Simulation summary

Crystal & System & Method & Remark & Result \\
\hline
aqueous [In(C7H5O3)(OH)(H2O)4]⁺ & octahedral, singlet, ligand bound by 1 carboxyl O, protonated at phenolic O; ligand, in any protonation state: salicylate & B3LYP-D4/C-PCM with no outer waters & - & In-O(carboxy) bond length 2.145 Å; d(In–OH) 2.049 Å; r_min(In–O_water) 2.231 Å; largest In–O_w bond distance 2.274 Å \\
amorphous SiO2 with one OH group to six Si (modelled as Si36O75H6) & reaction Si-OH + HCl → Si-Cl + H2O of one molecule with one Si-OH bond, at one 1.62 Å bond picked as typical, with the attacked Si bonded to 4 O, and the leaving O to 1 H and 1 Si at an angle of 122° to the bond & PBE0-D3(BJ) on r2SCAN+rVV10 geometries & the same calculation in r2SCAN+rVV10 missed its lab check on reaction energies; the glass is a bond-switching model & ΔE_rxn (vs. free molecule + empty glass, by-product removed to the gas phase, negative = favourable) 0.28 eV \\
amorphous Ga-Zn oxide (Ga:Zn = 2:1) & Zn atom (bonded to 4 O at 1.91 to 2.11 Å), defect-free, quenched sample 2 & HSE06 on r2SCAN geometries & such values missed their lab check; a learned potential made the glass & C_Q(⁶⁷Zn) 21.5 MHz \\
Si-O bond cleavage in SiH3-OH by HF2⁻ in aqueous solution & with 3 extra explicit water molecules and 1 M etchant, via an associative route other than the lowest route identified & ωB97M-V/SMD//B3LYP-D4 & this method missed its lab check; rough, as a constrained structure stands in for a saddle & maximum Gibbs energy rise from the reactants or any minimum to a later transition state at 25 °C 67.2 kJ mol⁻¹ \\
gas-phase reaction AlMe2(OMe) → AlHMe2 + HCHO & - & ωB97M-V//PBE0-D3(BJ) & not checked against measurements & ΔH_rxn at 298 K 226.0 kJ mol⁻¹; Gibbs free energy of reaction at 298 K and 1 bar 183 kJ mol⁻¹; Gibbs free energy of reaction at 500 K and 1 bar 153 kJ mol⁻¹; Gibbs free energy of reaction at 700 K and 1 bar 122 kJ mol⁻¹ \\
5-atom In cluster on Ru(0001), with a full layer of H in fcc hollows & lowest-energy structure found, unreacted with the surface & r2SCAN+rVV10 & this method missed its lab check; a larger cell may hold a lower, longer shape & per-atom dissociation energy of the supported cluster into isolated adatoms 0.07 eV; binding energy of one atom to the rest of the adsorbed cluster, relative to an isolated adatom (positive if bound) 0.11 eV; E_b/n relative to isolated gas-phase atoms (positive = bound) 2.63 eV; fragmentation energy into adsorbed clusters of 3 and 2 atoms 0.16 eV \\
WO(HO2)(O2)2(H2O)⁻ (aq) & distorted pentagonal bipyramidal, singlet, ligand bound by 5 O, protonated at O; ligand, in any protonation state: peroxide & B3LYP-D4/C-PCM with no outer waters & a structure keeps a stray imaginary mode & O–H bond length for the most positively charged H 0.971 Å; zero-point vibrational energy (ZPVE) 146.3 kJ mol⁻¹; coordination number of W 7 \\
isolated neutral Sr–Pd atom pair & lowest electronic state found, head-on collision, vs. center-of-mass energy & scalar-relativistic r2SCAN & not checked against measurements & distance of closest approach r_0 at E = 1000 eV 0.671 Å; distance of closest approach r_0 at E = 3000 eV 0.4747 Å \\